CeN<sub>3</sub>H<sub>9</sub>Cl<sub>3</sub> [P-1] by r²SCAN+rVV10 shifted to the HSE06 gap => direct absorption onset at α = 1 μm⁻¹ 6.34 eV, theoretical offset of the absorption onset above the band gap 1.57 eV, direct absorption onset at α = 10 μm⁻¹ 8.69 eV, 589 nm absorption coefficient due to k-conserving transitions 0.00 per μm, ideal PCE at 0.5 μm absorber thickness (direct transitions only) 0.0 %
Cr<sub>2</sub>MgGe<sub>4</sub>O<sub>12</sub> [C2] by r²SCAN+U shifted to the HSE06 gap => direct absorption onset at α = 1 μm⁻¹ 4.59 eV, theoretical offset of the absorption onset above the band gap 0.19 eV, direct absorption onset at α = 10 μm⁻¹ 6.31 eV, 589 nm absorption coefficient due to k-conserving transitions 0.00 per μm, ideal PCE at 0.5 μm absorber thickness (direct transitions only) 0.0 %
WNiCa<sub>2</sub>O<sub>6</sub> [C2/m] by r²SCAN+U shifted to the HSE06 gap => direct absorption onset at α = 1 μm⁻¹ 4.33 eV, theoretical offset of the absorption onset above the band gap 0.06 eV, direct absorption onset at α = 10 μm⁻¹ 4.54 eV, 589 nm absorption coefficient due to k-conserving transitions 0.00 per μm, ideal PCE at 0.5 μm absorber thickness (direct transitions only) 0.0 %
SrAl2H8 [C2/m] by r²SCAN shifted to the HSE06 gap => direct absorption onset at α = 1 μm⁻¹ 5.42 eV, theoretical offset of the absorption onset above the band gap 0.79 eV, direct absorption onset at α = 10 μm⁻¹ 5.95 eV, 589 nm absorption coefficient due to k-conserving transitions 0.00 per μm, ideal PCE at 0.5 μm absorber thickness (direct transitions only) 0.0 %
NbO<sub>5</sub>As [P4/n] by r²SCAN shifted to the HSE06 gap => direct absorption onset at α = 1 μm⁻¹ 5.33 eV, theoretical offset of the absorption onset above the band gap 0.49 eV, direct absorption onset at α = 10 μm⁻¹ 5.73 eV, 589 nm absorption coefficient due to k-conserving transitions 0.00 per μm, ideal PCE at 0.5 μm absorber thickness (direct transitions only) 0.0 %
AgSbCl4 [C2/c] by r²SCAN+rVV10 shifted to the HSE06 gap => direct absorption onset at α = 1 μm⁻¹ 3.65 eV, theoretical offset of the absorption onset above the band gap 0.22 eV, direct absorption onset at α = 10 μm⁻¹ 3.87 eV, 589 nm absorption coefficient due to k-conserving transitions 0.00 per μm, ideal PCE at 0.5 μm absorber thickness (direct transitions only) 0.7 %
A-La<sub>2</sub>O<sub>3</sub> by r²SCAN shifted to the HSE06 gap => direct absorption onset at α = 1 μm⁻¹ 5.63 eV, theoretical offset of the absorption onset above the band gap 0.34 eV, direct absorption onset at α = 10 μm⁻¹ 5.76 eV, 589 nm absorption coefficient due to k-conserving transitions 0.00 per μm, ideal PCE at 0.5 μm absorber thickness (direct transitions only) 0.0 %
ZrBa<sub>3</sub>F<sub>10</sub> [Cmcm] by r²SCAN shifted to the HSE06 gap => direct absorption onset at α = 1 μm⁻¹ 8.38 eV, theoretical offset of the absorption onset above the band gap 0.10 eV, direct absorption onset at α = 10 μm⁻¹ 9.52 eV, 589 nm absorption coefficient due to k-conserving transitions 0.00 per μm, ideal PCE at 0.5 μm absorber thickness (direct transitions only) 0.0 %
Sr<sub>3</sub>O<sub>6</sub>S [Cmc2<sub>1</sub>] by r²SCAN shifted to the HSE06 gap => direct absorption onset at α = 1 μm⁻¹ 4.63 eV, theoretical offset of the absorption onset above the band gap 0.67 eV, direct absorption onset at α = 10 μm⁻¹ 5.95 eV, 589 nm absorption coefficient due to k-conserving transitions 0.00 per μm, ideal PCE at 0.5 μm absorber thickness (direct transitions only) 0.0 %
AlBiO<sub>3</sub> [Pmc2<sub>1</sub>] by r²SCAN shifted to the HSE06 gap+SOC => direct absorption onset at α = 1 μm⁻¹ 3.71 eV, theoretical offset of the absorption onset above the band gap 0.44 eV, direct absorption onset at α = 10 μm⁻¹ 4.23 eV, 589 nm absorption coefficient due to k-conserving transitions 0.00 per μm, ideal PCE at 0.5 μm absorber thickness (direct transitions only) 0.4 %
Ti<sub>2</sub>CsCl<sub>7</sub> [P2/c] by r²SCAN+U+rVV10 shifted to the HSE06 gap => direct absorption onset at α = 1 μm⁻¹ 2.95 eV, theoretical offset of the absorption onset above the band gap 0.09 eV, direct absorption onset at α = 10 μm⁻¹ 4.65 eV, 589 nm absorption coefficient due to k-conserving transitions 0.00 per μm, ideal PCE at 0.5 μm absorber thickness (direct transitions only) 3.0 %
ScLa<sub>2</sub>K<sub>3</sub>S<sub>6</sub> [C2/m] by r²SCAN+rVV10 shifted to the HSE06 gap => direct absorption onset at α = 1 μm⁻¹ 3.63 eV, theoretical offset of the absorption onset above the band gap 0.37 eV, direct absorption onset at α = 10 μm⁻¹ 3.77 eV, 589 nm absorption coefficient due to k-conserving transitions 0.00 per μm, ideal PCE at 0.5 μm absorber thickness (direct transitions only) 0.8 %
SrCa2V2O8 [R-3m] by r²SCAN shifted to the HSE06 gap => direct absorption onset at α = 1 μm⁻¹ 5.32 eV, theoretical offset of the absorption onset above the band gap 0.25 eV, direct absorption onset at α = 10 μm⁻¹ 5.39 eV, 589 nm absorption coefficient due to k-conserving transitions 0.00 per μm, ideal PCE at 0.5 μm absorber thickness (direct transitions only) 0.0 %
LaK<sub>3</sub>Cl<sub>6</sub> [P2<sub>1</sub>/c] by r²SCAN+rVV10 shifted to the HSE06 gap => direct absorption onset at α = 1 μm⁻¹ 6.93 eV, theoretical offset of the absorption onset above the band gap 0.06 eV, direct absorption onset at α = 10 μm⁻¹ 6.99 eV, 589 nm absorption coefficient due to k-conserving transitions 0.00 per μm, ideal PCE at 0.5 μm absorber thickness (direct transitions only) 0.0 %
CsCu2BrCl2 [P21/m] by r²SCAN+rVV10 shifted to the HSE06 gap => direct absorption onset at α = 1 μm⁻¹ 3.77 eV, theoretical offset of the absorption onset above the band gap 0.35 eV, direct absorption onset at α = 10 μm⁻¹ 5.38 eV, 589 nm absorption coefficient due to k-conserving transitions 0.00 per μm, ideal PCE at 0.5 μm absorber thickness (direct transitions only) 0.7 %
ZnEr<sub>2</sub>BaO<sub>5</sub> [Pnma] by r²SCAN shifted to the HSE06 gap (remark: 4f levels left out) => direct absorption onset at α = 1 μm⁻¹ 5.38 eV, theoretical offset of the absorption onset above the band gap 0.68 eV, direct absorption onset at α = 10 μm⁻¹ 6.03 eV, 589 nm absorption coefficient due to k-conserving transitions 0.00 per μm, ideal PCE at 0.5 μm absorber thickness (direct transitions only) 0.0 %